{"compound": "wurtzite OZn", "space_group": "P63mc", "system": "manganese on the zinc site, charge 0, spin 5/2, about C3v symmetry, nucleus: O with 4 Zn at 1.97 to 1.99 Å, 3.21 Å from the atom with the most spin", "method": "r2SCAN on HSE06 geometries", "quadrupole coupling eQVzz/h of ¹⁷O [MHz]": 0.14, "net spin on the atom (in its Voronoi cell) [electrons]": 0.005}
{"compound": "Bi-substituted ZnO (P63mc, Zn-site dopant fraction 1.39%, dopant density 5.9×10²⁰ cm⁻³)", "system": "periodic array of neutral dopants, at the undoped r2SCAN lattice, no spin-orbit coupling", "method": "LAK on r2SCAN geometries", "remark": "not checked against measurements", "Fermi level above the conduction band edge (undoped host with as many electrons in rigid bands) [eV]": 0.835, "density of states at the Fermi level (undoped host with as many electrons in rigid bands) [per eV per cm³]": 1.4e+21}
{"compound": "the reaction Hf(CpH)(NH2)Cl2* → Hf(CpH)Cl2* + NH2* on Hf/N-terminated HfN(100)", "method": "r2SCAN+rVV10//rev-vdW-DF2", "remark": "the same calculation in rev-vdW-DF2 missed its lab check", "activation barrier from the adsorbed reactant [eV]": 0.81}
{"compound": "AlH3Cl on the mixed aluminum/ruthenium-terminated RuAl (110) surface", "method": "rev-vdW-DF2", "remark": "this method missed its lab check", "formation energy (against Al(s), HCl(g) and H2(g)) [eV]": -3.58}
{"compound": "gaseous GeMe3(OH)", "system": "name: hydroxytrimethylgermane", "method": "G0W0@ωB97X-D3(BJ)//ωB97X-D3(BJ)", "binding energy of occupied level 7 (counted from the highest, with levels of like energy grouped) [eV]": 14.5, "binding energy of occupied level 8 (counted from the highest, with levels of like energy grouped) [eV]": 15.2, "binding energy of occupied level 9 (counted from the highest, with levels of like energy grouped) [eV]": 17.4}
{"compound": "AbC BaC-stacked ZrSSe on HfSe2, with ZrSSe ordered S-Zr-Se from the bottom", "system": "sites lettered from the bottom, anions in capitals, strained to a common lattice", "method": "rev-vdW-DF2", "remark": "not checked against measurements", "electrostatic potential step (vacuum above minus below) [mV]": -106.6, "interlayer shear mode of rigid layers [cm-1]": 13.3, "interlayer breathing mode of rigid layers [cm-1]": 31.7}
{"compound": "amorphous In-Ga-Zn oxide (In:Ga:Zn = 4:1:1)", "system": "O atom (of a hydroxyl; neighbours In at 2.09 Å (which has 6 O), In at 2.19 Å (5 O); H at 0.976 Å; 0.98 Å from the defect) at interstitial H (charge +1; as a hydroxyl; nearest metals Zn at 2.5 Å, In at 2.6 Å, In at 2.6 Å, In at 3.3 Å and Zn at 3.4 Å)", "method": "HSE06 on r2SCAN geometries", "remark": "such values missed their lab check; a learned potential made the glass; the sign means little, as η is near 1", "quadrupole coupling C_Q of ¹⁷O [MHz]": 6.55, "field-gradient asymmetry η": 0.98}
{"compound": "amorphous La2Si2O7", "system": "reaction Si-O + HF → Si-F + H-O of one molecule with one Si-O bond, at one 1.66 Å bond picked as typical, with the attacked Si bonded to 4 O, and the leaving O to 2 Si at an angle of 118° to the bond, in the product", "method": "r2SCAN+rVV10", "remark": "a learned potential made the glass; other bonds change too; the attacked bond doesn't fully break", "Bader charge of the attacked Si [e]": 3.23, "Bader charge of the leaving O [e]": -1.56, "Bader charge of the molecule's F [e]": -0.87, "Bader charge of the transferred H [e]": 0.68}